parallel bilayer of BN midway between Ab Bc and Ab Ca stacking, planes listed from the bottom, A/B/C for anions, doped via symmetric top and back gates, Fermi-Dirac smearing of 300 K, atomic coordinates frozen by DFT (LDA) (remark: not checked against measurements) → electronic free energy relative to Ab Bc stacking with 3×10¹³ holes per cm² 3.63 meV per unit cell, electronic free energy relative to Ab Bc stacking with 1×10¹³ holes per cm² 4.36 meV per unit cell, electronic free energy relative to Ab Bc stacking with 0.3×10¹³ holes per cm² 4.57 meV per unit cell, electronic free energy relative to Ab Bc stacking with no carriers 4.65 meV per unit cell